At the rVV10 level, SnSTe (No. 186) (uniaxial [1-100] strain of +2%) (remark: without LO-TO splitting) shows a highest zone-center phonon of 246 cm⁻¹.
At the PBEsol+DMFT level, K2TaRuO6 (No. 225) shows a computed band gap of 0.7 eV.